{"compound": "Ni3Ge2S2", "space_group": "R-3m, rhombohedral", "method": "r2SCAN meta-GGA", "elastic constant (C11) [GPa]": 120, "elastic constant (C12) [GPa]": 61.8, "elastic constant (C13) [GPa]": 68.3, "elastic constant (C33) [GPa]": 202, "elastic constant (C44) [GPa]": 52.3, "elastic constant (C14) [GPa]": -9.6}
{"compound": "CdRuEuH6", "space_group": "F-43m, cubic", "method": "r2SCAN meta-GGA", "mean electron mass [m_e]": 0.66}
{"compound": "KAg2PSeS3", "space_group": "Cm", "method": "r2SCAN meta-GGA", "hole mass (at 11° from the normal to the bc plane) [m_e]": 0.52, "hole mass (along b) [m_e]": 0.56, "hole mass (at 11° from c) [m_e]": 0.71}
{"compound": "Bi2CdCs4", "space_group": "R-3m, rhombohedral", "method": "r²SCAN+rVV10 shifted to the HSE06 gap", "theoretical onset above band gap [eV]": 0.75, "onset of direct absorption at 10 per μm [eV]": 2.13, "direct absorption at 589 nm [per μm]": 8.4, "efficiency of an ideal solar cell 0.5 μm thick by direct absorption [%]": 14.5}